Computed values

Task: estimate the r2SCAN result for the neutral In vacancy (V_In) in trigonal Y3Ag2In (space group #164) (In-rich).
Answer: E_form 2.28 eV

Q: What does r2SCAN give for the neutral S vacancy (V_S) in orthorhombic Ca3YS4 (space group #47) (S-rich)?
A: The E_form is 5.30 eV.

Q: What does r2SCAN give for the neutral O vacancy (V_O) in cubic Cu6MgO8 (space group #225) (O-rich)?
A: The E_form is 2.09 eV.

Task: estimate the r2SCAN+rVV10 result for the neutral Cd vacancy (V_Cd) in monoclinic Cd3I5 (space group #12) (Cd-rich).
Answer: E_form 0.77 eV

Q: What does HSE06 give for a neutral O vacancy in wolframite InTaO4 (space group P2/c) (O-rich)?
A: The E_form is 4.87 eV.

Task: estimate the r2SCAN result for the neutral Zn vacancy (V_Zn) in tetragonal Li2Zn2S3 (space group #137) (Zn-rich).
Answer: E_form 4.68 eV

Q: What does r2SCAN give for a neutral Ga vacancy in FeGaAlSe4 (space group P3m1) (Ga-rich)?
A: The E_form is 0.81 eV.

Q: What does r2SCAN give for a neutral Pt vacancy in LaPtAu (space group Pmma) (Pt-rich)?
A: The E_form is 0.88 eV.